DFT results

Within r2SCAN, Cs3Ag(SeO4)2 [No. 164] is found to have a minimum selenium–oxygen bond distance d_min of 1.63 Å, a minimum silver–oxygen bond distance d_min of 2.53 Å and a minimum cesium–oxygen bond distance d_min of 2.95 Å.